formula & space group & method & result \\
\hline
Ti2Ni2Zn & P4/mbm & r2SCAN meta-GGA & Fermi-level DOS projected onto Ti 3d orbitals (per eV per Ti atom) 0.94; Fermi-level DOS projected onto Ni 3d orbitals (per eV per Ni atom) 0.27; Fermi-level DOS projected onto Zn 3d orbitals (per eV per Zn atom) 0.017 \\
LiUTiS4 & Imma, no. 74 & r2SCAN meta-GGA & Fermi-level DOS projected onto U 6d orbitals (per eV per U atom) 0.14; Fermi-level DOS projected onto U 5f orbitals (per eV per U atom) 0.86; Fermi-level DOS projected onto Ti 3d orbitals (per eV per Ti atom) 1.95; Fermi-level DOS projected onto S 3p orbitals (per eV per S atom) 0.056 \\
Pd6SnTe & P4/mmm & r2SCAN meta-GGA & Fermi-level DOS projected onto Pd 4d orbitals (per eV per Pd atom) 0.49; Fermi-level DOS projected onto Sn 5s orbitals (per eV per Sn atom) 0.068; Fermi-level DOS projected onto Sn 5p orbitals (per eV per Sn atom) 0.35; Fermi-level DOS projected onto Te 5s orbitals (per eV per Te atom) 0.052; Fermi-level DOS projected onto Te 5p orbitals (per eV per Te atom) 1.12 \\
CePdIn & P-62m & r2SCAN meta-GGA & Fermi-level DOS projected onto Ce 5d orbitals (per eV per Ce atom) 0.90; Fermi-level DOS projected onto Ce 4f orbitals (per eV per Ce atom) 1.27; Fermi-level DOS projected onto Pd 4d orbitals (per eV per Pd atom) 0.17; Fermi-level DOS projected onto In 5s orbitals (per eV per In atom) 0.040; Fermi-level DOS projected onto In 5p orbitals (per eV per In atom) 0.81 \\
Ba6InN & C2/m, no. 12 & r2SCAN+rVV10 & Fermi-level DOS projected onto Ba 5d orbitals (per eV per Ba atom) 0.52; Fermi-level DOS projected onto In 5s orbitals (per eV per In atom) 0.008; Fermi-level DOS projected onto In 5p orbitals (per eV per In atom) 0.69; Fermi-level DOS projected onto N 2p orbitals (per eV per N atom) 0.059 \\
Mg2Pd2Pt4B & I4/mmm, no. 139 & r2SCAN meta-GGA & Fermi-level DOS projected onto Pd 4d orbitals (per eV per Pd atom) 0.43; Fermi-level DOS projected onto Pt 5d orbitals (per eV per Pt atom) 0.46; Fermi-level DOS projected onto B 2p orbitals (per eV per B atom) 0.12 \\
AuGe & P63/mmc, no. 194 & r2SCAN meta-GGA & Fermi-level DOS projected onto Au 5d orbitals (per eV per Au atom) 0.099; Fermi-level DOS projected onto Ge 4s orbitals (per eV per Ge atom) 0.070; Fermi-level DOS projected onto Ge 4p orbitals (per eV per Ge atom) 0.42 \\
Ba3Pd4Bi2Sb2 & P-3m1, no. 164 & r2SCAN+rVV10 & Fermi-level DOS projected onto Ba 5d orbitals (per eV per Ba atom) 0.27; Fermi-level DOS projected onto Pd 4d orbitals (per eV per Pd atom) 0.32; Fermi-level DOS projected onto Bi 6s orbitals (per eV per Bi atom) 0.026; Fermi-level DOS projected onto Bi 6p orbitals (per eV per Bi atom) 0.77; Fermi-level DOS projected onto Sb 5s orbitals (per eV per Sb atom) 0.018; Fermi-level DOS projected onto Sb 5p orbitals (per eV per Sb atom) 0.49 \\
Ba2AgSn3 & Fmmm, no. 69 & r2SCAN meta-GGA & Fermi-level DOS projected onto Ba 5d orbitals (per eV per Ba atom) 0.27; Fermi-level DOS projected onto Ag 4d orbitals (per eV per Ag atom) 0.015; Fermi-level DOS projected onto Sn 5s orbitals (per eV per Sn atom) 0.012; Fermi-level DOS projected onto Sn 5p orbitals (per eV per Sn atom) 0.21 \\
ScHfSb & I4/mmm, no. 139 & r2SCAN meta-GGA & Fermi-level DOS projected onto Sc 3d orbitals (per eV per Sc atom) 1.33; Fermi-level DOS projected onto Hf 5d orbitals (per eV per Hf atom) 1.10; Fermi-level DOS projected onto Sb 5s orbitals (per eV per Sb atom) 0.008; Fermi-level DOS projected onto Sb 5p orbitals (per eV per Sb atom) 0.081 \\
TlCuSnTe3 & P21/m, no. 11 & r2SCAN+rVV10 & Fermi-level DOS projected onto Te 5p orbitals (per eV per Te atom) 0.46 \\
FeCoP2 & Pmc21, no. 26 & r2SCAN meta-GGA & Fermi-level DOS projected onto Fe 3d orbitals (per eV per Fe atom) 0.25; Fermi-level DOS projected onto Co 3d orbitals (per eV per Co atom) 0.23; Fermi-level DOS projected onto P 3p orbitals (per eV per P atom) 0.071 \\